Simulation summary

compound  symmetry  case  functional  remark  result
4H-silicon carbide  P6_3mc, #186  -2% uniaxial strain along [11-20]  PBEsol  -  mean transverse strain 0.304 %
SrCaHfZrO6  F-43m, #216  at 12 GPa  PBEsol  -  volume 12.9 Å³ per atom
Pb5SeTe4  R-3m, #166  -1.5% uniaxial strain along [11-20]  LDA  -  volume 30.8 Å³ per atom
TiSSe  -  sheet, on the lattice of HfSSe  HSE06  doubtful  electron affinity 4.97 eV